First-principles data

## ordered Sb2S1.5Se1.5, nanosheet, biaxially strained in plane by +4%
PBEsol results
electron effective mass m*: 0.13 m_e

## LiPbCoH6 (space group P3m1)
PBEsol results
electron effective mass m*: 1.11 m_e

## CO2 (space group P6222)
PBEsol results
electron effective mass m*: 1.18 m_e

## hexagonal CdTe, [11-20], [1-100] shear strain component = +1.2%
r2SCAN results
electron effective mass m*: 0.09 m_e
measured: unstrained CdTe (zincblende, F-43m): electron mass = 0.1 m_e (300 K)

## ordered Al0.75Ga0.25O (space group C2)
r2SCAN results
remark: doubtful
electron effective mass m*: 0.87 m_e

## Pb4Cd2O4BrCl3 (space group P1), +0.75% biaxial strain in the (010) plane
rVV10 results
electron effective mass m*: 0.50 m_e

## C10H20MgO12 (space group P-1)
LDA results
electron effective mass m*: 2.01 m_e

## Mg3Ga2O6 (space group R3m)
r2SCAN results
electron effective mass m*: 0.31 m_e